DFT results

compound & system & method & remark & result \\
\hline
amorphous InGaZnO$_{4}$ & O atom (bonded to 2 In and 1 Ga; 3.46 Å from the defect) at an O vacancy (charge +2; the missing O was bonded to 2 In and 1 Ga; nearest metals Ga at 2.1 Å, In at 2.5 Å, In at 2.5 Å, Ga at 2.6 Å and Ga at 3.3 Å) & DFT-r2SCAN & such values missed their lab check; a learned potential made the glass & quadrupole coupling C_Q of ¹⁷O 5.57 MHz; field-gradient asymmetry η 0.62 \\
amorphous SiO$_{2}$ surface with an OH density of 4.1 nm⁻² & reaction O-SiH2(NEt2)* → O-SiH3* + EtN=CHMe (β-hydride elimination; following O-H* + SiH2(NEt2)2 → O-SiH2(NEt2)* + HNEt2; the grafted Si is bonded to one O of the surface), surface supercell of 1.45 nm² & transition-state theory on ωB97M-V//r²SCAN+rVV10 with a CCSD(T) cluster correction & not checked against measurements; one patch of a glass that a learned potential made & log10 of the rate constant of crossing the barrier in s⁻¹ (100 °C) -26.0; log10 of the rate constant of crossing the barrier in s⁻¹ (200 °C) -17.8; log10 of the rate constant of crossing the barrier in s⁻¹ (300 °C) -12.4; log10 of the rate constant of crossing the barrier in s⁻¹ (400 °C) -8.7 \\